Simulation summary

Calculations on a sheet of AlB2N3 (space group P63/mcm) (3 layers) with LDA yield an EA of 2.4 eV.